## an adlayer of NO on Ru(10-15), 1.35 nm² cell
RPBE//rev-vdW-DF2 results
average chemisorption or physisorption energy per adsorbate at 11.8 per nm², negative if bound: -1.95 eV
average chemisorption or physisorption energy per adsorbate at 13.3 per nm², negative if bound: -1.75 eV
average chemisorption or physisorption energy per adsorbate at 14.8 per nm², negative if bound: -1.57 eV
average chemisorption or physisorption energy per adsorbate at 17.7 per nm², negative if bound: -1.06 eV